DFT results

trigonal Ag2H (P-3m1)
functional: r²SCAN
DOS within ~0.2 eV of EF: 0.121 states/eV per atom
direction-averaged Drude plasma frequency: 6.344 eV
in-plane Drude plasma frequency: 5.863 eV
c-axis unscreened plasma energy: 7.211 eV
direction-averaged ρλ: 15.98 10⁻¹⁶ Ω m²
(ρλ)_ab: 18.37 10⁻¹⁶ Ω m²

Ti2In (I4/mmm), on the lattice of Ti2Cd
functional: PBEsol
DOS within ~0.2 eV of EF: 1.109 states/eV per atom
Fermi velocity averaged over the Fermi surface: 2.850 10⁵ m/s
direction-averaged Drude plasma frequency: 4.447 eV
in-plane Drude plasma frequency: 4.739 eV
c-axis unscreened plasma energy: 3.794 eV
direction-averaged ρλ: 8.885 10⁻¹⁶ Ω m²

trigonal Pt2CuAl (P3m1)
functional: r²SCAN
DOS within ~0.2 eV of EF: 0.342 states/eV per atom
Fermi velocity averaged over the Fermi surface: 6.617 10⁵ m/s
G_VRH: 72.80 GPa
Hill Young's modulus EH: 194.4 GPa
elastic tensor component C11: 313.2 GPa
elastic tensor component C12: 149.4 GPa

LaRu2P2 (I4/mmm), on the lattice of LaRu2Si2
functional: PW91
DOS within ~0.2 eV of EF: 0.480 states/eV per atom

fluorite-type cobalt disilicide (Fm-3m), uniaxially strained by -2% along [001]
functional: optB88-vdW
DOS within ~0.2 eV of EF: 0.353 states/eV per atom
Fermi velocity averaged over the Fermi surface: 7.260 10⁵ m/s
E(ε) − E(0): 2.010 meV atom⁻¹
uniaxial tensile stress (negative in compression): -2.466 GPa

WTiC2 (P-6m2), on the lattice of WMoC2
functional: r²SCAN
DOS within ~0.2 eV of EF: 0.588 states/eV per atom
Fermi velocity averaged over the Fermi surface: 2.805 10⁵ m/s
direction-averaged Drude plasma frequency: 3.865 eV
in-plane Drude plasma frequency: 4.033 eV
c-axis unscreened plasma energy: 3.507 eV
direction-averaged ρλ: 11.58 10⁻¹⁶ Ω m²

WSiN2 (P3m1), on the lattice of WAlN2
functional: optB86b-vdW
DOS within ~0.2 eV of EF: 0.104 states/eV per atom

rock-salt TiN (Fm-3m), +1.6% uniaxial strain along [111]
functional: PBEsol
DOS within ~0.2 eV of EF: 0.406 states/eV per atom
Fermi velocity averaged over the Fermi surface: 7.252 10⁵ m/s
direction-averaged Drude plasma frequency: 7.838 eV
in-plane Drude plasma frequency: 7.916 eV
c-axis unscreened plasma energy: 7.680 eV
direction-averaged ρλ: 6.003 10⁻¹⁶ Ω m²
observed: unstrained TiN (Fm-3m): plasma energy 7 eV

trigonal TaSiC2 (P3m1)
functional: rev-vdW-DF2
DOS within ~0.2 eV of EF: 0.288 states/eV per atom

hexagonal Ru3Pt (P-6m2)
functional: r²SCAN
DOS within ~0.2 eV of EF: 0.781 states/eV per atom
Fermi velocity averaged over the Fermi surface: 5.211 10⁵ m/s

alpha-aluminum
functional: PBEsol
DOS within ~0.2 eV of EF: 0.403 states/eV per atom
Fermi velocity averaged over the Fermi surface: 14.15 10⁵ m/s
G_VRH: 31.19 GPa
Hill Young's modulus EH: 83.16 GPa
Poisson's ratio νH in the Hill approximation: 0.333
longitudinal sound velocity vl (polycrystalline): 6.709 km/s
observed: shear modulus 26.2 GPa (fcc), Young's modulus 70.6 GPa (99.5% purity), Poisson's ratio 0.33 (fcc), longitudinal speed of sound 6.26 km/s (polycrystal, 293 K)

A15 V3Au (Pm-3n)
functional: r²SCAN
DOS within ~0.2 eV of EF: 1.601 states/eV per atom

trigonal AgSn3 (P-3m1), in the unit cell of AgIn3
functional: PBE
DOS within ~0.2 eV of EF: 0.511 states/eV per atom

AlB2-type yttrium diboride
functional: PBE
DOS within ~0.2 eV of EF: 0.326 states/eV per atom
Fermi velocity averaged over the Fermi surface: 6.022 10⁵ m/s

Nb2AlC MAX phase
functional: revPBE
DOS within ~0.2 eV of EF: 0.395 states/eV per atom

trigonal Ru2CuNi (P3m1), in the unit cell of Ru2IrNi
functional: PBEsol
DOS within ~0.2 eV of EF: 1.122 states/eV per atom
Fermi velocity averaged over the Fermi surface: 3.058 10⁵ m/s
direction-averaged Drude plasma frequency: 5.323 eV
in-plane Drude plasma frequency: 5.650 eV
c-axis unscreened plasma energy: 4.598 eV
direction-averaged ρλ: 7.340 10⁻¹⁶ Ω m²

hexagonal molybdenum diboride (P63/mmc)
functional: PBE
DOS within ~0.2 eV of EF: 0.210 states/eV per atom

hexagonal ZrMoN2 (P-6m2)
functional: PBE
DOS within ~0.2 eV of EF: 0.517 states/eV per atom
Fermi velocity averaged over the Fermi surface: 2.583 10⁵ m/s

orthorhombic W2IrAg (Pmm2)
functional: PBEsol
DOS within ~0.2 eV of EF: 0.654 states/eV per atom
Fermi velocity averaged over the Fermi surface: 3.944 10⁵ m/s
G_VRH: 131.9 GPa
Hill Young's modulus EH: 344.2 GPa
direction-averaged Drude plasma frequency: 4.769 eV
direction-averaged ρλ: 9.978 10⁻¹⁶ Ω m²

tetragonal Zr2TiC3 (I4/mmm)
functional: optB88-vdW
DOS within ~0.2 eV of EF: 0.136 states/eV per atom

D03 Cu3Al, +0.8% (001) biaxial strain
functional: PBEsol
DOS within ~0.2 eV of EF: 0.265 states/eV per atom
Fermi velocity averaged over the Fermi surface: 11.81 10⁵ m/s
direction-averaged Drude plasma frequency: 9.129 eV
in-plane Drude plasma frequency: 9.137 eV
c-axis unscreened plasma energy: 9.113 eV
direction-averaged ρλ: 7.090 10⁻¹⁶ Ω m²

WV2 (Fd-3m), on the lattice of TaV2
functional: optB88-vdW
DOS within ~0.2 eV of EF: 0.585 states/eV per atom

trigonal niobium subcarbide (P-3m1)
functional: PBE
DOS within ~0.2 eV of EF: 0.465 states/eV per atom

tetragonal HfZrCSi (P4/mmm)
functional: AM05
DOS within ~0.2 eV of EF: 0.184 states/eV per atom
Fermi velocity averaged over the Fermi surface: 4.280 10⁵ m/s

cubic LaPb3 (Pm-3m), at 4 gigapascals
functional: r2SCAN+D3(BJ)
DOS within ~0.2 eV of EF: 0.606 states/eV per atom

tetragonal MoRuNiAl (P4mm)
functional: SCAN
DOS within ~0.2 eV of EF: 0.703 states/eV per atom
Fermi velocity averaged over the Fermi surface: 3.874 10⁵ m/s
direction-averaged Drude plasma frequency: 4.940 eV
in-plane Drude plasma frequency: 5.469 eV
c-axis unscreened plasma energy: 3.662 eV
direction-averaged ρλ: 8.835 10⁻¹⁶ Ω m²

kotulskite (PdTe) (P63/mmc), +0.75% biaxial strain in the (0001) plane
functional: PBE
DOS within ~0.2 eV of EF: 0.495 states/eV per atom
Fermi velocity averaged over the Fermi surface: 6.024 10⁵ m/s

LuB2 (P6/mmm), on the lattice of MgB2
functional: PBE
DOS within ~0.2 eV of EF: 0.279 states/eV per atom
Fermi velocity averaged over the Fermi surface: 7.073 10⁵ m/s

hexagonal WHfC2 (P-6m2)
functional: PBEsol
DOS within ~0.2 eV of EF: 0.308 states/eV per atom
Fermi velocity averaged over the Fermi surface: 7.194 10⁵ m/s
direction-averaged Drude plasma frequency: 5.968 eV
in-plane Drude plasma frequency: 5.148 eV
c-axis unscreened plasma energy: 7.338 eV
direction-averaged ρλ: 10.89 10⁻¹⁶ Ω m²

Cr3Si-type V3Ge
functional: PBEsol
DOS within ~0.2 eV of EF: 1.468 states/eV per atom

hexagonal NbWC2 (P-6m2)
functional: PBE
DOS within ~0.2 eV of EF: 0.433 states/eV per atom

TiTaNb2 (P4mm), on the lattice of TiTaW2
functional: PBEsol
DOS within ~0.2 eV of EF: 1.516 states/eV per atom
Fermi velocity averaged over the Fermi surface: 4.118 10⁵ m/s
direction-averaged Drude plasma frequency: 7.440 eV
in-plane Drude plasma frequency: 7.770 eV
c-axis unscreened plasma energy: 6.732 eV
direction-averaged ρλ: 4.535 10⁻¹⁶ Ω m²